DFT results

GGA-PBEsol predicts that Ba2SrSO6 [Fm-3m] (at 3 GPa) (remark: without LO-TO splitting) has a highest zone-center phonon frequency of 764 cm-1.

GGA-PBEsol predicts that HgCu2GeSTe2Se [Cm] (on the lattice of Cu2HgSiSTe2Se) (remark: without LO-TO splitting) has a highest zone-center phonon frequency of 324 cm-1.